Calculated properties

According to AMSET without the carriers' screening of phonons (r2SCAN's bands fitted to HSE06's, with spin-orbit coupling), SrNb8O14 [Pbam] (temperature: 600, bands: hse06, carriers: electrons, doping: 19) has a mobility of electrons at 600 K by AMSET of 6 cm²/(V s), a mobility of electrons at 600 K by AMSET along the second-best axis of 4 cm²/(V s), a share of polar phonons in the pure crystal's scattering of electrons at 600 K of 99 %, a rate at which polar phonons scatter electrons in the pure crystal at 600 K of 228.0 per ps, a mobility with 10¹⁹ electrons per cm³ at 600 K by AMSET of 6 cm²/(V s) and a conductivity with 10¹⁹ electrons per cm³ at 600 K by AMSET of 10 S/cm.

At the AMSET without the carriers' screening of phonons (r2SCAN's bands fitted to HSE06's, with spin-orbit coupling) level, rhenium ditelluride (ReTe2) [No. 2] shows a mobility of electrons at 600 K by AMSET of 22 cm²/(V s), a peak power factor with electrons at 600 K by AMSET of 19.6 μW/(cm K²), a Seebeck coefficient with 10¹⁹ electrons per cm³ at 600 K by AMSET of -485 μV/K, a peak figure of merit with electrons at 600 K for an assumed lattice of 0.88, a mobility of electrons at 600 K by AMSET along the second-best axis of 19 cm²/(V s) and a rate at which polar phonons scatter electrons in the pure crystal at 600 K of 42.5 per ps.

According to AMSET without the carriers' screening of phonons (r2SCAN's bands fitted to HSE06's, with spin-orbit coupling), Bi3Te6Y [No. 160] has a mobility of electrons at 600 K by AMSET of 59 cm²/(V s), a peak power factor with electrons at 600 K by AMSET of 11.2 μW/(cm K²), a Seebeck coefficient with 10¹⁹ electrons per cm³ at 600 K by AMSET of -138 μV/K, a peak figure of merit with electrons at 600 K for an assumed lattice of 0.39, a mobility of electrons at 600 K by AMSET along the second-best axis of 76 cm²/(V s) and a rate at which polar phonons scatter electrons in the pure crystal at 600 K of 98.8 per ps.

According to AMSET without the carriers' screening of phonons (r2SCAN's bands fitted to HSE06's, with spin-orbit coupling), InSb3Se6 [P21/m] has a mobility of electrons at 600 K by AMSET of 36 cm²/(V s), a peak power factor with electrons at 600 K by AMSET of 5.0 μW/(cm K²), a Seebeck coefficient with 10¹⁹ electrons per cm³ at 600 K by AMSET of -272 μV/K, a peak figure of merit with electrons at 600 K for an assumed lattice of 0.26, a mobility of electrons at 600 K by AMSET along the second-best axis of 41 cm²/(V s) and a rate at which polar phonons scatter electrons in the pure crystal at 600 K of 144.5 per ps.

According to AMSET without the carriers' screening of phonons (r2SCAN's bands fitted to HSE06's, with spin-orbit coupling), Rb2CuTaTe4 [Fddd] (temperature: 600, bands: hse06, carriers: electrons, doping: 19) has a mobility of electrons at 600 K by AMSET of 2 cm²/(V s), a mobility of electrons at 600 K by AMSET along the second-best axis of 1 cm²/(V s), a share of polar phonons in the pure crystal's scattering of electrons at 600 K of 98 %, a rate at which polar phonons scatter electrons in the pure crystal at 600 K of 504.9 per ps, a mobility with 10¹⁹ electrons per cm³ at 600 K by AMSET of 1 cm²/(V s) and a conductivity with 10¹⁹ electrons per cm³ at 600 K by AMSET of 2 S/cm.

According to AMSET without the carriers' screening of phonons (r2SCAN's bands fitted to HSE06's, with spin-orbit coupling), Ru2SeS3 [P21] has a mobility of electrons at 600 K by AMSET of 185 cm²/(V s), a peak power factor with electrons at 600 K by AMSET of 21.1 μW/(cm K²), a Seebeck coefficient with 10¹⁹ electrons per cm³ at 600 K by AMSET of -267 μV/K, a peak figure of merit with electrons at 600 K for an assumed lattice of 0.76, a mobility of electrons at 600 K by AMSET along the second-best axis of 185 cm²/(V s) and a rate at which polar phonons scatter electrons in the pure crystal at 600 K of 24.0 per ps.

At the AMSET without the carriers' screening of phonons (r2SCAN's bands fitted to HSE06's, with spin-orbit coupling) level, Cu2MgS2Se2Si [No. 5] shows a mobility of electrons at 600 K by AMSET of 122 cm²/(V s), a peak power factor with electrons at 600 K by AMSET of 5.3 μW/(cm K²), a Seebeck coefficient with 10¹⁹ electrons per cm³ at 600 K by AMSET of -200 μV/K, a peak figure of merit with electrons at 600 K for an assumed lattice of 0.27, a mobility of electrons at 600 K by AMSET along the second-best axis of 125 cm²/(V s) and a rate at which polar phonons scatter electrons in the pure crystal at 600 K of 54.5 per ps.

At the AMSET without the carriers' screening of phonons (r2SCAN's bands fitted to HSE06's, with spin-orbit coupling) level, brownmillerite In2O5Sr2 [No. 46] shows a mobility of electrons at 600 K by AMSET of 18 cm²/(V s), a peak power factor with electrons at 600 K by AMSET of 1.7 μW/(cm K²), a Seebeck coefficient with 10¹⁹ electrons per cm³ at 600 K by AMSET of -227 μV/K, a peak figure of merit with electrons at 600 K for an assumed lattice of 0.09, a mobility of electrons at 600 K by AMSET along the second-best axis of 18 cm²/(V s) and a rate at which polar phonons scatter electrons in the pure crystal at 600 K of 271.4 per ps.

According to AMSET without the carriers' screening of phonons (r2SCAN's bands fitted to HSE06's, with spin-orbit coupling), Cu2MgSiTe4 [No. 121] has a mobility of electrons at 600 K by AMSET of 87 cm²/(V s), a Seebeck coefficient with 10¹⁹ electrons per cm³ at 600 K by AMSET of -323 μV/K, a mobility of electrons at 600 K by AMSET along the second-best axis of 97 cm²/(V s), a rate at which polar phonons scatter electrons in the pure crystal at 600 K of 38.0 per ps, a share of polar phonons in the pure crystal's scattering of electrons at 600 K of 83 % and a conductivity with 10¹⁹ electrons per cm³ at 600 K by AMSET of 91 S/cm.

At the AMSET without the carriers' screening of phonons (r2SCAN's bands fitted to HSE06's, with spin-orbit coupling) level, PbLa2Te4 [I-42d] shows a mobility of electrons at 600 K by AMSET of 10 cm²/(V s), a peak power factor with electrons at 600 K by AMSET of 4.4 μW/(cm K²), a Seebeck coefficient with 10¹⁹ electrons per cm³ at 600 K by AMSET of -364 μV/K, a peak figure of merit with electrons at 600 K for an assumed lattice of 0.23, a mobility of electrons at 600 K by AMSET along the second-best axis of 5 cm²/(V s) and a rate at which polar phonons scatter electrons in the pure crystal at 600 K of 280.4 per ps.

According to AMSET without the carriers' screening of phonons (r2SCAN's bands fitted to HSE06's, with spin-orbit coupling), CuNa3Te2 [No. 62] (temperature: 600, bands: hse06, carriers: electrons, doping: 19) has a mobility of electrons at 600 K by AMSET of 43 cm²/(V s), a mobility of electrons at 600 K by AMSET along the second-best axis of 39 cm²/(V s), a share of polar phonons in the pure crystal's scattering of electrons at 600 K of 99 %, a rate at which polar phonons scatter electrons in the pure crystal at 600 K of 170.1 per ps, a mobility with 10¹⁹ electrons per cm³ at 600 K by AMSET of 36 cm²/(V s) and a conductivity with 10¹⁹ electrons per cm³ at 600 K by AMSET of 58 S/cm.

At the AMSET without the carriers' screening of phonons (r2SCAN's bands fitted to HSE06's, with spin-orbit coupling) level, CuMg2InSe4 [I-42m] (temperature: 600, bands: hse06, carriers: electrons, doping: 19) shows a mobility of electrons at 600 K by AMSET of 125 cm²/(V s), a mobility of electrons at 600 K by AMSET along the second-best axis of 129 cm²/(V s), a share of polar phonons in the pure crystal's scattering of electrons at 600 K of 96 %, a rate at which polar phonons scatter electrons in the pure crystal at 600 K of 70.4 per ps, a mobility with 10¹⁹ electrons per cm³ at 600 K by AMSET of 90 cm²/(V s) and a conductivity with 10¹⁹ electrons per cm³ at 600 K by AMSET of 144 S/cm.